First-principles data

[optB86b-vdW] CS2 [P4_2/mnm, #136]: G_VRH = 1.83 GPa, isotropic Young's modulus in the Voigt–Reuss–Hill (VRH) scheme = 5.00 GPa, stiffness matrix element C11 = 6.57 GPa, stiffness matrix element C12 = 6.09 GPa, stiffness matrix element C13 = 5.07 GPa
[MACE-MPA-0 (machine-learned potential)] MoPt5 [P-62m, #189]: G_VRH = 78.81 GPa, isotropic Young's modulus in the Voigt–Reuss–Hill (VRH) scheme = 214.5 GPa, stiffness matrix element C11 = 381.5 GPa, stiffness matrix element C12 = 210.0 GPa, stiffness matrix element C13 = 186.5 GPa, stiffness matrix element C33 = 388.3 GPa
[MACE-MPA-0 (machine-learned potential)] ScMn3Ag12 [P4/mmm, #123] (remark: not the ground state): G_VRH = 25.14 GPa, isotropic Young's modulus in the Voigt–Reuss–Hill (VRH) scheme = 68.46 GPa, stiffness matrix element C11 = 98.43 GPa, stiffness matrix element C12 = 71.79 GPa, stiffness matrix element C13 = 75.68 GPa, stiffness matrix element C33 = 99.32 GPa
[PET-OMat-S (machine-learned potential)] HfPdPb [Pnma]: G_VRH = 13.34 GPa, isotropic Young's modulus in the Voigt–Reuss–Hill (VRH) scheme = 37.82 GPa, Voigt-Reuss-Hill Poisson ratio ν_VRH = 0.417, polycrystalline P-wave velocity = 2.740 km/s, aggregate shear-wave velocity VS = 1.033 km/s, Debye temperature from elastic constants = 124.9 K
[PBEsol] NaCaP [F-43m, #216]: G_VRH = 24.81 GPa, isotropic Young's modulus in the Voigt–Reuss–Hill (VRH) scheme = 61.62 GPa, stiffness matrix element C11 = 79.06 GPa, stiffness matrix element C12 = 20.11 GPa, stiffness matrix element C44 = 22.11 GPa
[PBEsol] Mn2IrO4 [P2/m, #10]: G_VRH = 47.98 GPa, isotropic Young's modulus in the Voigt–Reuss–Hill (VRH) scheme = 129.9 GPa, maximum site-projected spin moment = 4.149 Bohr magnetons, Voigt-Reuss-Hill Poisson ratio ν_VRH = 0.354, polycrystalline P-wave velocity = 5.132 km/s, aggregate shear-wave velocity VS = 2.441 km/s
[PET-OMat-S (machine-learned potential)] NaRhSe2 [R-3m]: G_VRH = 25.64 GPa, isotropic Young's modulus in the Voigt–Reuss–Hill (VRH) scheme = 66.33 GPa, stiffness matrix element C11 = 118.1 GPa, stiffness matrix element C12 = 36.30 GPa, stiffness matrix element C13 = 34.93 GPa, stiffness matrix element C33 = 59.44 GPa
[PET-OMat-S (machine-learned potential)] Pd5Ag2S [I4mm]: G_VRH = 29.98 GPa, isotropic Young's modulus in the Voigt–Reuss–Hill (VRH) scheme = 82.52 GPa, stiffness matrix element C11 = 128.5 GPa, stiffness matrix element C12 = 106.5 GPa, stiffness matrix element C13 = 83.64 GPa, stiffness matrix element C33 = 206.5 GPa
[EAM (force field)] Pd2Pt2Ni7 [C2/m, #12]: G_VRH = 55.03 GPa, isotropic Young's modulus in the Voigt–Reuss–Hill (VRH) scheme = 149.6 GPa, Voigt-Reuss-Hill Poisson ratio ν_VRH = 0.359, polycrystalline P-wave velocity = 4.468 km/s, aggregate shear-wave velocity VS = 2.094 km/s, Debye temperature from elastic constants = 304.9 K
[PET-OMat-S (machine-learned potential)] Cs2NiF5 [P4/mmm, #123]: G_VRH = 13.37 GPa, isotropic Young's modulus in the Voigt–Reuss–Hill (VRH) scheme = 33.66 GPa, highest Gamma-point phonon wavenumber of the calculated cell = 546.3 cm^-1, Voigt-Reuss-Hill Poisson ratio ν_VRH = 0.258, polycrystalline P-wave velocity = 3.206 km/s, aggregate shear-wave velocity VS = 1.830 km/s
[PET-OMat-S (machine-learned potential)] PtCo4Ni3 [P3m1, #156]: G_VRH = 91.75 GPa, isotropic Young's modulus in the Voigt–Reuss–Hill (VRH) scheme = 239.3 GPa, stiffness matrix element C11 = 355.7 GPa, stiffness matrix element C12 = 153.7 GPa, stiffness matrix element C13 = 113.2 GPa, stiffness matrix element C33 = 360.8 GPa
[PET-OMat-S (machine-learned potential)] Ti3MoCu2 [P-3m1]: G_VRH = 34.15 GPa, isotropic Young's modulus in the Voigt–Reuss–Hill (VRH) scheme = 94.64 GPa, stiffness matrix element C11 = 203.7 GPa, stiffness matrix element C12 = 122.3 GPa, stiffness matrix element C13 = 93.57 GPa, stiffness matrix element C33 = 217.3 GPa
[PET-OMat-S (machine-learned potential)] Ti2ZrC [P6_3/mmc, #194], on the lattice of Ti2AlC: G_VRH = 54.57 GPa, isotropic Young's modulus in the Voigt–Reuss–Hill (VRH) scheme = 148.6 GPa, stiffness matrix element C11 = 250.1 GPa, stiffness matrix element C12 = 147.7 GPa, stiffness matrix element C13 = 130.5 GPa, stiffness matrix element C33 = 296.6 GPa
[HSE06] LaLi5 [F-43m, #216]: G_VRH = 8.62 GPa, isotropic Young's modulus in the Voigt–Reuss–Hill (VRH) scheme = 22.24 GPa, stiffness matrix element C11 = 28.64 GPa, stiffness matrix element C12 = 12.18 GPa, stiffness matrix element C44 = 8.89 GPa, Voigt-Reuss-Hill Poisson ratio ν_VRH = 0.290
[EAM (force field)] Ta3FePt [Cmme, #67]: G_VRH = 40.74 GPa, isotropic Young's modulus in the Voigt–Reuss–Hill (VRH) scheme = 113.2 GPa, Voigt-Reuss-Hill Poisson ratio ν_VRH = 0.389, polycrystalline P-wave velocity = 3.699 km/s, aggregate shear-wave velocity VS = 1.577 km/s, Debye temperature from elastic constants = 210.2 K
[PET-OMAD-S (machine-learned potential)] AgZn5 [P4/mmm]: G_VRH = 16.85 GPa, isotropic Young's modulus in the Voigt–Reuss–Hill (VRH) scheme = 47.88 GPa, energy per atom referenced to the P-62m structure = 38.54 meV atom⁻¹, Voigt-Reuss-Hill Poisson ratio ν_VRH = 0.421, polycrystalline P-wave velocity = 3.845 km/s, aggregate shear-wave velocity VS = 1.421 km/s
[PET-OMat-S (machine-learned potential)] SrLi2Ag [Cmcm]: G_VRH = 10.88 GPa, isotropic Young's modulus in the Voigt–Reuss–Hill (VRH) scheme = 27.88 GPa, Voigt-Reuss-Hill Poisson ratio ν_VRH = 0.282, polycrystalline P-wave velocity = 3.294 km/s, aggregate shear-wave velocity VS = 1.816 km/s, Debye temperature from elastic constants = 202.5 K
[MACE-MPA-0 (machine-learned potential)] W6PtAl [Pm-3, #200]: G_VRH = 121.8 GPa, isotropic Young's modulus in the Voigt–Reuss–Hill (VRH) scheme = 324.8 GPa, stiffness matrix element C11 = 550.0 GPa, stiffness matrix element C12 = 213.3 GPa, stiffness matrix element C44 = 97.83 GPa, Voigt-Reuss-Hill Poisson ratio ν_VRH = 0.334
[r²SCAN+D3(BJ)] IrSeF [P3m1, #156], on the lattice of IrSF: G_VRH = 40.07 GPa, isotropic Young's modulus in the Voigt–Reuss–Hill (VRH) scheme = 106.2 GPa, stiffness matrix element C11 = 230.4 GPa, stiffness matrix element C12 = 95.80 GPa, stiffness matrix element C13 = 71.81 GPa
[PET-MAD-S 1.6 (machine-learned potential)] Ir6ZnAl5 [Cmmm, #65]: G_VRH = 128.2 GPa, isotropic Young's modulus in the Voigt–Reuss–Hill (VRH) scheme = 321.3 GPa, Voigt-Reuss-Hill Poisson ratio ν_VRH = 0.253, polycrystalline P-wave velocity = 5.275 km/s, aggregate shear-wave velocity VS = 3.033 km/s, Debye temperature from elastic constants = 421.8 K
[PET-MAD-S 1.6+D3(BJ) (machine-learned potential)] Mg5ZnS4Te2 [P3m1, #156]: G_VRH = 17.66 GPa, isotropic Young's modulus in the Voigt–Reuss–Hill (VRH) scheme = 47.52 GPa, stiffness matrix element C11 = 77.37 GPa, stiffness matrix element C12 = 39.07 GPa, stiffness matrix element C13 = 36.09 GPa, stiffness matrix element C33 = 83.73 GPa
[EAM (force field)] Ta5WCo4 [P4/mmm, #123]: G_VRH = 45.35 GPa, isotropic Young's modulus in the Voigt–Reuss–Hill (VRH) scheme = 125.1 GPa, stiffness matrix element C11 = 187.8 GPa, stiffness matrix element C12 = 170.7 GPa, stiffness matrix element C13 = 155.8 GPa, stiffness matrix element C33 = 220.5 GPa
[MACE-MPA-0 (machine-learned potential)] RbNa2AgO2 [I4/mmm, #139]: G_VRH = 8.95 GPa, isotropic Young's modulus in the Voigt–Reuss–Hill (VRH) scheme = 24.62 GPa, stiffness matrix element C11 = 50.60 GPa, stiffness matrix element C12 = 19.72 GPa, stiffness matrix element C13 = 24.13 GPa, stiffness matrix element C33 = 63.65 GPa
[PBEsol] Hg6STe5 [P3m1]: G_VRH = 12.99 GPa, isotropic Young's modulus in the Voigt–Reuss–Hill (VRH) scheme = 35.41 GPa, stiffness matrix element C11 = 60.27 GPa, stiffness matrix element C12 = 37.36 GPa, stiffness matrix element C13 = 29.11 GPa, stiffness matrix element C33 = 74.94 GPa
[PET-MAD-S 1.6 (machine-learned potential)] MoPb3S6Se2 [C2/m, #12]: G_VRH = 16.59 GPa, isotropic Young's modulus in the Voigt–Reuss–Hill (VRH) scheme = 41.54 GPa, Voigt-Reuss-Hill Poisson ratio ν_VRH = 0.252, polycrystalline P-wave velocity = 3.019 km/s, aggregate shear-wave velocity VS = 1.738 km/s, Debye temperature from elastic constants = 191.7 K
[MACE-MPA-0 (machine-learned potential)] U2PN2 [I4/mmm]: G_VRH = 26.88 GPa, isotropic Young's modulus in the Voigt–Reuss–Hill (VRH) scheme = 74.71 GPa, stiffness matrix element C11 = 227.3 GPa, stiffness matrix element C12 = 101.6 GPa, stiffness matrix element C13 = 62.50 GPa, stiffness matrix element C33 = 148.0 GPa
[PET-OMat-S (machine-learned potential)] CrNi7 [P4/mmm]: G_VRH = 92.20 GPa, isotropic Young's modulus in the Voigt–Reuss–Hill (VRH) scheme = 238.2 GPa, stiffness matrix element C11 = 342.7 GPa, stiffness matrix element C12 = 79.89 GPa, stiffness matrix element C13 = 153.4 GPa, stiffness matrix element C33 = 260.3 GPa
[PET-MAD-S 1.6 (machine-learned potential)] Fr3CsBrCl3 [Amm2, #38]: G_VRH = 3.92 GPa, isotropic Young's modulus in the Voigt–Reuss–Hill (VRH) scheme = 10.45 GPa, Voigt-Reuss-Hill Poisson ratio ν_VRH = 0.334, polycrystalline P-wave velocity = 1.878 km/s, aggregate shear-wave velocity VS = 0.939 km/s, Debye temperature from elastic constants = 87.42 K
[r2SCAN] CaCdCu4O6 [P21/m] (remark: doubtful: the k-mesh, or the interpolation on it, may be too coarse): G_VRH = 34.28 GPa, isotropic Young's modulus in the Voigt–Reuss–Hill (VRH) scheme = 90.25 GPa
[MACE-MPA-0 (machine-learned potential)] Mn2Au3 [I4/mmm]: G_VRH = 30.75 GPa, isotropic Young's modulus in the Voigt–Reuss–Hill (VRH) scheme = 84.60 GPa, stiffness matrix element C11 = 121.4 GPa, stiffness matrix element C12 = 107.6 GPa, stiffness matrix element C13 = 105.3 GPa, stiffness matrix element C33 = 147.9 GPa
[PBEsol] Ba3SnO5 [P-43m, #215], on the lattice of Ba3GeO5: G_VRH = 18.66 GPa, isotropic Young's modulus in the Voigt–Reuss–Hill (VRH) scheme = 52.61 GPa, stiffness matrix element C11 = 112.5 GPa, stiffness matrix element C12 = 89.95 GPa, stiffness matrix element C44 = 26.19 GPa
[EAM (force field)] Co4AgNiAl2 [Cmmm, #65]: G_VRH = 39.97 GPa, isotropic Young's modulus in the Voigt–Reuss–Hill (VRH) scheme = 107.1 GPa, Voigt-Reuss-Hill Poisson ratio ν_VRH = 0.340, polycrystalline P-wave velocity = 4.823 km/s, aggregate shear-wave velocity VS = 2.375 km/s, Debye temperature from elastic constants = 334.5 K